{"compound": "Mo2SSe2Te", "space_group": "P3m1, trigonal", "system": "I-for-S substitution, 1 out of 4", "method": "WC", "remark": "doubtful", "net spin moment of the cell [μB]": 0.005, "largest spin moment on one atom [μB]": 0.002}
{"compound": "Sr3Zn4Sb4", "space_group": "C2/m, monoclinic", "system": "neutral vacancy on the Sb sublattice (6-fold site), 33 atoms/cell", "method": "DFT-PBEsol", "density of states within about 0.4 eV of the Fermi level [states/eV per atom]": 0.304}